Ga dangling bond with N_3 back-bonding and an added Cl, near the SiO2/Al0.25Ga0.75N interface on the polar faces, 0.5 Å inside Al0.25Ga0.75N from interface 1, where its (0001) metal face meets SiO2 by HISS (remark: one site in one model; shallow levels aren't counted; a lower structure may be missing; the passivant also bonds to other atoms) => stable charge across the gap of Al0.25Ga0.75N 0.00 e
GaN, N-site As next to Ga-site Cd (AsN–CdGa), charge 0, spin 1/2, about Cs symmetry, nucleus: Ga with 3 N at 1.92 to 1.94 Å and 1 As at 2.27 Å, 2.27 Å from the atom with the most spin, mean of 2 alike by HSE06 hybrid DFT (remark: the isotropic part lacks core polarization) => principal ⁶⁹Ga hyperfine value (smallest in size) -42.9 MHz, principal ⁶⁹Ga hyperfine value (middle in size) -49.5 MHz, principal ⁶⁹Ga hyperfine value (largest in size) -50.7 MHz
Cl-terminated Ge(001)-(2×1), reaction BH3(g) + Cl* → BH2* + HCl(g) (exchange with a surface group; the two bonds swap partners) at a surface Ge atom, slab model with a 2.56 nm² lateral cell by HSE06-D3(BJ)//r2SCAN+rVV10 (remark: not checked against measurements) => adsorption energy before reaction (negative if bound) -0.49 eV, reaction energy (from the separated reactants to the separated products) 0.22 eV
clean monoclinic HfO2(001) surface, surface Hf atom (bonded to 5 O and H, and to C of the adsorbate; 0.8 Å below the adsorbate-free surface's top heavy atom) beside intact adsorbed ZnEt2, adsorbed at a surface density of 0.95 × 10¹⁴ per cm² by PBEsol ΔSCF on r2SCAN+rVV10 geometries (remark: its lab check passed, but had no case like this; the surface is metastable, as it has a lower form; less sure for a transition metal in a compound) => core-level Hf 4f7/2 binding-energy shift (relative to the substrate's own line) 0.23 eV
O2* dissociation to 2 O* on Ir(111) + 1.9 hfac/nm², 1.61 nm² cell, hfac: hexafluoroacetylacetonate by harmonic transition-state theory on RPBE//rev-vdW-DF2 => log10 of the forward rate constant in s⁻¹ (200 °C) 11.8, log10 of the forward rate constant in s⁻¹ (300 °C) 12.0, log10 of the forward rate constant in s⁻¹ (400 °C) 12.2, log10 of the backward rate constant in s⁻¹ (300 °C, per site at unit coverages) -6.3
a Ge dangling bond (backed by two Ge and one Si) near the interface of SiO2 on relaxed Si0.25Ge0.75(001), 0.5 Å into the Si0.25Ge0.75 from interface 2, total charge 0, reaction: Ge• + H2O → Ge-OH + H by RPBE (remark: one path at one site in one model; the released atom ends up bonded, not free; an end point may not be fully relaxed; not checked against measurements) => energy of the initial state relative to the neutral dangling bond alone and H2O in the gas 0.07 eV
hydroxylated α-Al2O3(0001), with 15.3 bridging OH per nm², reaction O-InMe2* + H2O → O-InMe(OH)* + CH4 (co-reactant's ligand exchange; following O-H* + InMe3 → O-InMe2* + CH4; the grafted In is bonded to one O and one OH of the surface), 1.37 nm² cell by r2SCAN+rVV10 => zero-point correction to the activation barrier (from the adsorbed state) -0.15 eV, zero-point correction to the transition-state energy (relative to the separated reactants) -0.05 eV, zero-point correction to the adsorption energy before reaction 0.10 eV, zero-point correction to the reaction energy (from the separated reactants to the separated products) 0.03 eV
uncovered (111) face of aluminum, band of the Mo-F stretch of F bonded to Al and Mo (the 3rd highest in wavenumber of 3 such; one mode per cell) at the reacting site after the step MoF6 → MoF5* + F*, computational cell 1.1 nm² in area by rev-vdW-DF2 (remark: such values missed their lab check in r2SCAN+rVV10; the product may have lower forms) => harmonic wavenumber 301 cm-1
reaction Rh(Me-amd)(CO)2* → Rh(Me-amd)(CO)* + CO* on Rh(111) precovered with 23.5 B per nm², 1.57 nm² cell, Me-amd: N,N'-dimethylacetamidinate by harmonic transition-state theory on r2SCAN+rVV10//rev-vdW-DF2 (remark: the same calculation in rev-vdW-DF2 missed its lab check on clean surfaces' barriers; the layer has a lower arrangement that the search missed; the surface itself rearranges; the search may have missed a lower arrangement of the layer; the slab's lower magnetic state isn't used; may be too fast, as any rise to the separated fragments isn't counted) => log10 of the reaction probability per collision from the gas (300 °C) 0.0
additional C atom in a-Ru80P20, single model cell, deepest site, distances to Ru of 1.94, 1.98, 2.05, 2.10, 2.15, 2.37 Å, excluding zero-point vibrations by RPBE on rescaled r2SCAN geometries (remark: not checked against measurements; a learned potential made the glass) => solution energy at the most stable site (per atom, from diamond) 0.60 eV
β-Si3N4 in P63/m, Si-site Ge next to Si-site Ge (GeSi–GeSi), total magnetic moment 1 μB for q = -1 and 0 μB for q = -2, metastable configuration at q = -1 by DD-r2SCAN (remark: it has rearranged away from the named sites; one charge is never the lowest (negative U); such values missed their lab check) => relaxation energy (charge -1, from the geometry of charge -2) 1.25 eV, Huang Rhys factor (charge -1, from the geometry of charge -2) 52, effective phonon energy (charge -1, along the -1/-2 configuration coordinate) 21 meV, relaxation energy (charge -2, from the geometry of charge -1) 1.58 eV, Huang Rhys factor (charge -2, from the geometry of charge -1) 54, effective phonon energy (charge -2, along the -1/-2 configuration coordinate) 26 meV
uncovered (110) face of molybdenum, Cl atom (bonded to W, and to 3 Mo of the surface; one of 2 alike) of intact adsorbed WCl5, adsorbed at a surface density of 0.89 × 10¹⁴ per cm² by r2SCAN+rVV10 (remark: at best metastable, as a reacted form is lower) => bond length Cl-W 2.54 Å, shortest bond length Cl-Mo (to the surface) 2.52 Å, longest bond length Cl-Mo (to the surface) 2.86 Å, height above the adsorbate-free surface's top heavy atom 2.1 Å
zinc-blende ZnS in F-43m, Ga in an interstitial position (Ga_i), lowest-energy structure on the migration pathway by DFT (PBEsol) (remark: a rival form or path lies close; not checked against measurements) => lowest principal value of the elastic dipole (positive if it expands the crystal) (charge +3, Fermi level at the valence band top) 14.5 eV, middle principal value of the elastic dipole (positive if it expands the crystal) (charge +3, Fermi level at the valence band top) 14.5 eV, highest principal value of the elastic dipole (positive if it expands the crystal) (charge +3, Fermi level at the valence band top) 14.8 eV
amorphous Ga-Zn oxide (Ga:Zn = 1:2), O atom (bonded to 1 Ga and 2 Zn; 3.34 Å from the defect) at an O vacancy (charge 0; the missing O was bonded to 1 Ga and 3 Zn; nearest metals Zn at 1.4 Å, Ga at 1.7 Å, Zn at 2.5 Å, Zn at 2.7 Å and Zn at 2.8 Å) by r2SCAN meta-GGA (remark: such values missed their lab check; a learned potential made the glass) => quadrupole coupling C_Q of ¹⁷O 4.89 MHz, field-gradient asymmetry η 0.14
ordered Hf0.5Zr0.5O2 in Pc, Hf-site Al next to H in an interstitial position (Al_Hf–H_i), polar orthorhombic phase, Hf and Zr in alternate (001) planes, charge -1, spin 1/2, about C1 symmetry, nucleus: Zr with 7 O at 2.04 to 2.31 Å, 3.55 Å from the atom with the most spin by r2SCAN on HSE06 geometries (remark: hardly checked against measurements for such a metal; this charge is never the stable one; the orbital term is left out, and may be large; the isotropic part lacks core polarization; in a test radical the isotropic part was over 25% off the all-electron value) => axial ⁹¹Zr hyperfine coupling b (A∥ = a + 2b) 0.53 MHz
the Σ19 (331) twin boundary in B20 CoSi by PBEsol + Landauer transport (remark: the same calculation in r2SCAN missed its lab check on pure metals' clean boundaries; sensitive to the cell, as the crystal has few channels; may not be converged; its magnetic state is unsure) => specific resistance 24.5 fΩ m², mean electron reflection probability 65.0 %, Landauer conductance per area 0.02656 ×10¹⁵ S/m²